{"compound": "methylated amorphous SiO2 (a model of SiOCH), with 2.8 Si-CH3 and 1.4 OH per nm²", "system": "reaction Ru(tmm)(CO)3 → Ru(tmm)(CO)2* + CO (Ru(tmm)(CO)3 = tricarbonyl(trimethylenemethane)ruthenium) at a full inhibitor layer of butyl(dimethylamino)dimethylsilane (bound by SiMe2(nBu)(NMe2) + H* → SiC6H15* + C2H7N; 0.7 per nm²), 1.45 nm² cell, gas at 10 Pa", "method": "transition-state theory on r2SCAN+rVV10", "remark": "not checked against measurements; one patch of a glass that a learned potential made; the slab may have a lower form; with estimated vibrations", "activation energy from the local Arrhenius slope for gaseous product desorption at 250 °C [eV]": 0.21, "log10 of the pre-exponential factor for product desorption in s⁻¹ at 250 °C": 14.0, "lg(k_des/s⁻¹) for gaseous product desorption, T = 250 °C": 12.0}
{"compound": "amorphous Al2O3 surface with an OH density of 7.2 nm⁻²", "system": "reaction C4H4N* + H2 → pyrrole + H* at a full inhibitor layer of pyrrole (bound by pyrrole + OH* → C4H4N* + H2O; 2.7 per nm²), 1.11 nm² surface unit cell, gas-phase pressure of 10 Pa", "method": "transition-state theory on rev-vdW-DF2//r2SCAN+rVV10", "remark": "r2SCAN+rVV10 missed its lab check on layers' densities and losses; one patch of a glass that a learned potential made; the slab has a lower form", "activation energy from the local Arrhenius slope for gaseous product desorption at 250 °C [eV]": 0.52, "lg(k_des/s⁻¹) for gaseous product desorption, T = 250 °C": 11.1}
{"compound": "amorphous HfO2 surface with an OH density of 6.7 nm⁻²", "system": "reaction O-H* + WCl5 → O-WCl4* + HCl, 1.19 nm² surface unit cell, gas-phase pressure of 10 Pa", "method": "transition-state theory on ωB97M-V//r2SCAN+rVV10", "remark": "not checked against measurements; one patch of a glass that a learned potential made; other bonds change too; with estimated vibrations", "activation energy from the local Arrhenius slope for gaseous product desorption at 250 °C [eV]": 0.41, "lg(k_des/s⁻¹) for gaseous product desorption, T = 250 °C": 12.9}
{"compound": "amorphous Si3N4 with 4.3 NH2 and 4.3 NH per nm²", "system": "reaction N-H* + HfCl4 → N-HfCl3* + HCl at a full inhibitor layer of butanal (bound by butanal → C4H8O*; 0.9 per nm²), 1.16 nm² cell, gas at 10 Pa", "method": "transition-state theory on HSE06-D3(BJ)//r2SCAN+rVV10", "remark": "not checked against measurements; its edge-sharing tetrahedra may be unusually reactive; one patch of a glass that a learned potential made; the slab has a lower form; with estimated vibrations", "activation energy from the local Arrhenius slope for gaseous product desorption at 250 °C [eV]": 0.40, "lg(k_des/s⁻¹) for gaseous product desorption, T = 250 °C": 11.9}
{"compound": "amorphous Ta2O5 surface with an OH density of 4.7 nm⁻²", "system": "reaction O-H* + RuCp2 → O-Ru(C5H5)* + CpH (RuCp2 = bis(cyclopentadienyl)ruthenium), 1.27 nm² surface unit cell, gas-phase pressure of 10 Pa", "method": "transition-state theory on rev-vdW-DF2//r2SCAN+rVV10", "remark": "not checked against measurements; one patch of a glass that a learned potential made; the slab has a lower form", "activation energy from the local Arrhenius slope for gaseous product desorption at 250 °C [eV]": 1.22, "lg(k_des/s⁻¹) for gaseous product desorption, T = 250 °C": 6.4}